[RPBE] Fe diffusion within the Σ5 symmetric tilt grain boundary with (210) boundary plane and [001] tilt axis in fcc Cu (remark: the same calculation in r2SCAN missed its lab check): segregation energy from its most stable site in bulk Cu (negative if bound) = -0.02 eV